{"formula": "B-Ta2O5", "sg": "C2/c, monoclinic", "case": "Cd_Ta", "xc": "DFT-HSE06", "nearest-neighbour Cd–O distance, charge state -3 [Å]": 2.12, "displacement of Cd from the lattice site in charge state -3 [Å]": 0.08}
{"formula": "monoclinic HfO2", "sg": "P21/c", "case": "Cd on Hf's site", "xc": "DD-RSH-CAM", "nearest-neighbour Cd–O distance, charge state +2 [Å]": 2.13, "displacement of Cd from the lattice site in charge state +2 [Å]": 0.28, "nearest-neighbour Cd–O distance, charge state +1 [Å]": 2.20, "displacement of Cd from the lattice site in charge state +1 [Å]": 0.31, "nearest-neighbour Cd–O distance, charge state 0 [Å]": 2.16, "displacement of Cd from the lattice site in charge state 0 [Å]": 0.20}